Simulation summary

| crystal | space group | system | theory | remark | maximum zone-center phonon frequency (no LO-TO splitting) [cm^-1] |
|---|---|---|---|---|---|
| PbS4Zn3 | P-43m, #215 | - | optB88-vdW | without LO-TO splitting | 288 |
| Cu3SnTe4 | I-42m, #121 | - | PET-OMAD-S (machine-learned potential) | without LO-TO splitting | 190 |
| GdNSn | P4/nmm, #129 | under 0.5 GPa pressure | PBEsol | without LO-TO splitting | 530 |
| Al5RuTaTi | P4/mmm, #123 | - | SevenNet-l3i5 (machine-learned potential) | without LO-TO splitting | 346 |
| S2Sb2Se | R-3m, #166 | under 1 GPa pressure | rev-vdW-DF2 | without LO-TO splitting | 274 |
| AlAsIn2Sb2 | P3m1, #156 | - | PBEsol | without LO-TO splitting | 341 |
| CN2Nb3 | Cm, #8 | - | PBEsol | without LO-TO splitting | 652 |
| CoRh2Pt | I-4m2 | - | PBEsol | without LO-TO splitting | 237 |
| AsGa2N | P3m1, #156 | biaxial ε∥ = +1.5%, (11-20) plane | r2SCAN | without LO-TO splitting | 609 |
| Ti3MgC | Pm-3m | - | GAM | without LO-TO splitting | 583 |
| F2SeTh | Pmmn, #59 | fixed ThSF2 cell | HSE06 | without LO-TO splitting | 427 |
| HfCuPd3Zn | R3m | on the lattice of HfMn3CuZn | r2SCAN | without LO-TO splitting | 540 |
| YSc2In3Se6 | C2/m | - | PBEsol | without LO-TO splitting | 250 |
| Fr2H3Rb | I4/mmm, #139 | biaxial ε∥ = -2%, (100) plane | r2SCAN | without LO-TO splitting | 673 |
| IrMo | P4/mmm, #123 | - | PBEsol | without LO-TO splitting | 171 |
| P2ScTi | R-3m, #166 | - | MACE-MPA-0 (machine-learned potential) | without LO-TO splitting | 362 |